Computed values

Within HSE06+MBD-FI (on r2SCAN+U+rVV10's structures), triclinic Cu₅CdSi₈O₂₀(OH)₄ (No. 2) (scheme: MBD-FI, parts: layers) is found to have an exfoliation energy in HSE06+MBD-FI of 9.9 meV/Å².
orthorhombic La₃InHf₅Se₃S₁₀ (No. 42) was studied in r²SCAN, where its shear modulus equals 21 GPa and its Young's modulus equals 55 GPa.
rhombohedral CsLi₂Sb (No. 166) was studied in r2SCAN+rVV10, where its formation energy equals -0.62 eV/atom.
monoclinic Sn₃Ge₁₉Si₄ (No. 5) was studied in HSE, where its computed least direct gap equals 1.06 eV and its computed band gap with spin-orbit coupling equals 0.81 eV.
tetragonal Li₄ZnGa₂SnO₈ (No. 96) was studied in r2SCAN+rVV10, where its volume equals 9.3 Å³/atom.
a (0001)-oriented trigonal Al₂Nb₆O₁₁ surface (No. 164) was studied in r²SCAN, where its adsorption energy of whole CH4 in r2SCAN equals -0.22 eV.
Within HSE, CsRbSn2O3 (R-3m) is found to have a net magnetic moment of 0.00 μB/atom.
Ti2TaIr3 (Pmma) was studied in r²SCAN, where its computed band gap equals 0.00 eV.
tetragonal Ni₃CuZn₄ (No. 123) was studied in r²SCAN, where its volume equals 11.8 Å³/atom.
Within r2SCAN+rVV10, Tl2Sc4O7 (C2/m) is found to have a density of 6.41 g/cm³ and a cohesive energy of 6.28 eV/atom.
Within r²SCAN, a (114)-oriented tetragonal ZrGeSi surface (No. 141) is found to have a surface energy of 1.45 J/m2.
Within r²SCAN, Pd6Pt19Cu7 (R32) is found to have a formation energy of -0.09 eV/atom.